Computed values

According to r2SCAN meta-GGA, an O atom (bonded to 2 In and 1 Ga; 2.48 Å from the defect) at interstitial H (charge +1; as a hydroxyl; nearest metals Ga at 2.5 Å, In at 2.6 Å, In at 2.8 Å, In at 3.1 Å and In at 3.3 Å) in a-In–Ga–Zn–O with cation ratio In:Ga:Zn = 3:2:1 (remark: not checked against measurements; a learned potential made the glass; without the cell's charged background, about 0.2 eV higher per unit of positive charge; with the core hole its sign may differ) has an initial-state O 1s binding-energy shift (relative to its element's mean in the defect-free film) of 0.21 eV and an initial-state O 1s binding-energy shift (relative to the same atom without the defect) of 0.17 eV.